{"formula": "MgO₂Zn(11-20)", "sg": "P3m1, trigonal", "case": "4.9 Å thin film", "xc": "PBE", "surface formation energy [J/m^2]": 1.14}
{"formula": "CuAu-ordered AlGaN₂", "xc": "HSE06@PBE", "calculated VBM–CBM gap [eV]": 3.95}
{"formula": "AgAuNiPd", "sg": "Cm, monoclinic", "xc": "r²SCAN+rVV10", "largest single-site spin moment (m_max) [μ_B]": 0.918}
{"formula": "C₂HfZr(11-20)", "sg": "R-3m, rhombohedral", "case": "9.8 Å thin film", "xc": "PBEsol", "mean nearest-neighbour distance [Å]": 2.220, "film thickness t from the outermost nuclear positions [Å]": 8.027, "separation of the closest pair of atoms [Å]": 2.165}
{"formula": "MnP-type chromium(III) phosphide(100)", "case": "7.9 Å thin film", "xc": "PBEsol", "remark": "doubtful", "DOS within ~0.2 eV of EF [states/eV per atom]": 0.976}
{"formula": "α-moly disilicide", "sg": "I4/mmm, tetragonal", "case": "As substituting for Si, substituted fraction x = 1/18", "xc": "PET-OMAD-S (machine-learned potential)", "ΔE_sub [eV]": 0.93}
{"formula": "zinc-blende InSb", "sg": "F-43m", "case": "neutral In vacancy, 32-atom cell, In-rich", "xc": "r²SCAN+D3(BJ)", "remark": "doubtful: it includes the strain energy of another functional's geometry", "E_form [eV]": 2.97}
{"formula": "PdZnZr₂", "case": "(110)-oriented film, roughly 10 angstroms thick", "xc": "PBEsol", "DOS within ~0.2 eV of EF [states/eV per atom]": 1.236}
{"formula": "YSc2InN4", "sg": "Pmmm", "case": "S substituting for N (next to 2 In, 2 Sc and 2 Y), 1 in 16", "xc": "SevenNet-0 (machine-learned potential)", "ΔE_sub [eV]": 1.13}
{"formula": "gold", "case": "(111)-oriented film, approximately 7 Å thick, with Pt on the outermost Au sites", "xc": "PBEsol", "mean nearest-neighbour distance [Å]": 2.803, "thickness between the outermost atoms [Å]": 4.493, "distance from a substituent to the closest unsubstituted atom of the slab [Å]": 2.803}
{"formula": "Ta2Nb2C3", "sg": "R3m", "xc": "PBEsol", "lowest zone-centre optic mode frequency (negative when imaginary) [1/cm]": 76.80}
{"formula": "FeSe", "case": "sheet", "xc": "PBE", "remark": "doubtful", "DOS within ~0.4 eV of EF [states/eV per atom]": 0.752}